Computed values

PBEsol predicts that HfNb₂O₈Sr in C2/m, No. 12 has an average electronic part of the relative permittivity of 3.607 and an orientationally averaged refractive index in the long-wavelength limit of 1.899.